Simulation summary

Formula; System; Theory; Remark; Result
Ga-Zn-O in the amorphous phase (Ga:Zn at. ratio 2:1); "O atom (bonded to 3 Ga; 3.81 Å from the defect) at an O vacancy (charge +2; the missing O was bonded to 2 Ga and 1 Zn; nearest metals Zn at 2.6 Å, Zn at 3.0 Å, Ga at 3.1 Å, Ga at 3.2 Å and Ga at 3.6 Å)"; DFT (r2SCAN); "such values missed their lab check; a learned potential made the glass"; "oxygen-17 quadrupolar coupling C_Q 5.32 MHz; electric-field-gradient (EFG) asymmetry η 0.79"
Ga-Zn-O in the amorphous phase (Ga:Zn at. ratio 1:5); O atom (bonded to 2 Ga and 2 Zn at 1.88 to 2.18 Å), undefected host, quenched structure no. 4; r²SCAN with semicore states; "such values missed their lab check; a learned potential made the glass; the sign means little, as η is near 1"; oxygen-17 quadrupolar coupling C_Q -2.50 MHz